hexagonal Ta4GaC3 (#194)
functional: HSE06
near-Fermi-level density of states (DOS, window half-width ≈ 0.4 eV): 0.259 states/eV per atom
polycrystalline shear modulus in the Voigt-Reuss-Hill approximation: 161.4 GPa
Hill Young's modulus EH: 401.0 GPa
elastic constant C11: 476.7 GPa
elastic constant C12: 169.0 GPa
elastic constant C13: 164.9 GPa

trigonal Zr5Te6 (#164)
functional: WC
near-Fermi-level density of states (DOS, window half-width ≈ 0.4 eV): 0.623 states/eV per atom

orthorhombic Sc3PdO (#63), S atom occupying an O lattice site (SO), 1 in 6
functional: GAM
near-Fermi-level density of states (DOS, window half-width ≈ 0.4 eV): 0.878 states/eV per atom

triclinic IrPtPd4Ge8 (#2)
functional: r2SCAN
near-Fermi-level density of states (DOS, window half-width ≈ 0.4 eV): 0.302 states/eV per atom
energy of mixing ΔE_mix (reference states: PtPd2Ge4 and IrPd2Ge4, both in space group C2/m): -2.305 meV/atom